First-principles data

* tetragonal LiSbTe2 in #99: BEEF-vdW (remark: without LO-TO splitting) maximum zone-center phonon frequency (no LO-TO splitting) 300 cm⁻¹
* delafossite CuGaO2 in R-3m, +1% biaxial strain in the (10-10) plane, other dimensions held: r²SCAN ΔE vs. the undeformed cell 3.259 meV per atom, average in-plane stress (tensile positive) 4.674 GPa
* tetragonal VTaNbC3 in #99: GGA-PBEsol elastic stiffness constant C33 677.0 GPa, elastic stiffness constant C44 173.7 GPa, polycrystalline Poisson's ratio ν (Hill average) 0.229, speed of sound (longitudinal, polycrystalline) 7.930 km s⁻¹, isotropic aggregate V_S 4.700 km s⁻¹, elastic Debye temperature θ_D 711.3 K
* tetragonal CaLa2Li3 in #123: HSE calculated VBM–CBM gap 0.00 eV
* rhombohedral Mg6BeSe3Te4 in #160: r²SCAN orientationally averaged effective hole mass (harmonic average) 0.580 m_e
* 4H-SiC, strained +1.5% in shear between [0001] and [1-100]: HSE calculated E_g (direct) 4.367 eV, ΔE vs. the undeformed cell 1.235 meV per atom, τ_shear 2.564 GPa; vs observed: unstrained SiC (3C, F-43m): smallest direct gap 6.0 eV (298 K)
* Y2SSe2 in Immm: GGA-PBEsol static relative permittivity 17.1
* orthorhombic HgMg2ZnSeTe3 in #38: GGA-PBEsol formation energy -0.58 eV per atom
* trigonal TiWSSe3 in #156: r²SCAN+D3(BJ) DOS near E_F (about ±0.2 eV) 0.312 states/eV per atom
* hexagonal RbZnP in #187: HSE calculated VBM–CBM gap 1.42 eV
* Hf2ZrTaSi2 in Fmm2: TM mean atomic volume 17.7 Å3/atom
* monoclinic Pb4Te2Br3Cl in #8: rVV10 electron effective mass m* 0.22 m_e